First-principles data

InGa3As4 in Amm2, no. 38, (001) biaxial strain, ε = +1.5% by SevenNet-0 (machine-learned potential) → E(ε) − E(0) 2.482 meV/atom, direction-averaged in-plane stress σ_ip (positive for tension) 1.034 GPa
MgAl2S2Se2 in I41md, no. 109, (001) biaxial strain, ε = +2.4% by PET-OMAD-S (machine-learned potential) → E(ε) − E(0) 4.782 meV/atom, direction-averaged in-plane stress σ_ip (positive for tension) 1.515 GPa
zinc-blende BeSe in F-43m, no. 216, -1% axial strain in the [110] direction by DFT (LDA) → E(ε) − E(0) 0.813 meV/atom, uniaxial tensile stress (negative in compression) -1.482 GPa
Sc4InN5 in I4/m, no. 87, (100) biaxial strain, ε = -0.8% by DFT-PBE → E(ε) − E(0) 1.994 meV/atom, direction-averaged in-plane stress σ_ip (positive for tension) -3.224 GPa
cubic double perovskite Ba2BiTaO6, (110) plane strained biaxially by +1%, remaining dimensions unchanged by DFT-PBEsol → E(ε) − E(0) 2.689 meV/atom, direction-averaged in-plane stress σ_ip (positive for tension) 2.958 GPa
AlN in Fm-3m, -2% biaxial strain in the (111) plane by MACE-MPA-0 (machine-learned potential) → E(ε) − E(0) 15.11 meV/atom, direction-averaged in-plane stress σ_ip (positive for tension) -15.31 GPa
perovskite MgGeO3 in Pnma, no. 62, +1.5% axial strain in the [001] direction by MACE-MPA-0 (machine-learned potential) → E(ε) − E(0) 1.882 meV/atom, uniaxial tensile stress (negative in compression) 4.189 GPa
Al2PSb in R3m, no. 160, (0001) plane strained biaxially by +1%, remaining dimensions unchanged by DFT-PBE → E(ε) − E(0) 2.129 meV/atom, direction-averaged in-plane stress σ_ip (positive for tension) 1.430 GPa
HfZr2TiO8 in C222, +3.6% biaxial strain in the (001) plane, other dimensions held by DFT-PBEsol → E(ε) − E(0) 38.43 meV/atom, direction-averaged in-plane stress σ_ip (positive for tension) 12.35 GPa
cubic SrTiO3, +1.5% strain along [111], no Poisson relaxation by SevenNet-l3i5 (machine-learned potential) → E(ε) − E(0) 2.498 meV/atom, uniaxial tensile stress (negative in compression) 4.303 GPa
NbMnN in I41md, no. 109, (001) biaxial strain, ε = +1% by PET-OMat-S (machine-learned potential) → E(ε) − E(0) 2.836 meV/atom, direction-averaged in-plane stress σ_ip (positive for tension) 3.483 GPa
In6SbAs5 in P3m1, -3% uniaxial strain along [0001], other dimensions held by DFT-r2SCAN → E(ε) − E(0) 8.988 meV/atom, uniaxial tensile stress (negative in compression) -3.266 GPa